DFT results

monoclinic InGa2AlSb2As2 (Cm), -1% axial strain in the [001] direction by mBEEF → volume 27 Å³/atom